Calculated properties

At the PBEsol + defect scattering theory level, a Rh-on-Si antisite (RhSi) in Rh$_2$Si in Pnma, No. 62 (remark: not checked against measurements) shows an average residual resistivity per at.% over crystal directions, dilute limit of 55.0 μΩ cm per at.%.

At the r2SCAN + defect scattering theory level, a vacancy on the Al sublattice (VAl) in CaAl$_2$ in Fd$\bar{3}$m, No. 227 (remark: not checked against measurements) shows a residual resistivity per atomic percent in the dilute limit of 16.8 μΩ cm per at.%.

According to PBEsol + defect scattering theory, a vacancy on the Al sublattice (VAl) in AlZr$_3$ in Pm$\bar{3}$m, No. 221 (remark: not checked against measurements) has a residual resistivity per atomic percent in the dilute limit of 4.65 μΩ cm per at.%.

According to r2SCAN + defect scattering theory, off-center Cl_Ti in TiAl$_2$ in Cmmm, No. 65 (cell chosen so that a < b) (remark: not checked against measurements) has an average residual resistivity per at.% over crystal directions, dilute limit of 56.4 μΩ cm per at.%, a Δρ$_0$,a/c in the dilute limit of 37.4 μΩ cm per at.%, a residual resistivity increase per at.% of defects along [010], dilute limit of 57.4 μΩ cm per at.% and an out-of-plane (c-axis) residual resistivity per at.%, dilute limit of 74.3 μΩ cm per at.%.